compound	space group	case	functional	remark	formation energy [eV per atom]
LaBiSn2O7	Fd-3m	random alloy	r2SCAN meta-GGA	The cell didn't keep the structure that is given, since the atoms of one kind of site moved 0.26 Å together, so its values are those of a distorted form	-2.22
Cr0.5Fe1.5B	I4/mcm	random solid solution	r2SCAN meta-GGA	The cell didn't keep the structure that is given, since the atoms of one kind of site moved 0.09 Å together, so its values are those of a distorted form	-0.19
ZrTiGe2Te2	P4mm	-	r2SCAN+rVV10	-	-0.77
Mn0.5In0.5Pd3	I4/mmm	random alloy	r2SCAN meta-GGA	-	-0.42
B2 WMo	-	-	r2SCAN meta-GGA	-	-0.01
Nb3Sn0.25Rh0.75	Pm-3n	random alloy	r2SCAN meta-GGA	-	-0.28
W0.119Mo0.881S2	P6_3/mmc	random solid solution	r2SCAN+rVV10	-	-0.98
Sc0.5Bi0.5VO4	I4_1/amd	random solid solution	r2SCAN meta-GGA	-	-2.60